First-principles data

indium phosphide (InP) (space group No. 216), ordered alloy with Te on 1 of 8 P sites, F-43m In8P7Te cell, zero net charge, [111] tensile loading, transverse and shear stresses relaxed / r²SCAN / [1-10] lateral strain at a longitudinal tensile strain of 15%: -2.8 % / [1-10] lateral strain at a longitudinal tensile strain of 16.7%: -2.9 % / [1-10] lateral strain at a longitudinal tensile strain of 17.5%: -2.9 % / [1-10] lateral strain at a longitudinal tensile strain of 18.8%: -2.9 % / [1-10] lateral strain at a longitudinal tensile strain of 20%: -2.7 %
Ru (space group P63/mmc), ordered alloy with Si on 1 of 16 Ru sites, neutral Ru15Si cell of symmetry P-6m2, in tension along [0001], other stresses relaxed / r²SCAN (remark: run without spin, though a magnetic state lies lower at the highest stress) / [2-1-10] lateral strain at a longitudinal tensile strain of 1%: -0.3 % / [2-1-10] lateral strain at a longitudinal tensile strain of 2.5%: -0.6 % / [2-1-10] lateral strain at a longitudinal tensile strain of 5%: -1.1 % / [2-1-10] lateral strain at a longitudinal tensile strain of 7.5%: -1.6 % / [2-1-10] lateral strain at a longitudinal tensile strain of 8.8%: -1.8 % / [2-1-10] lateral strain at a longitudinal tensile strain of 10%: -2.0 %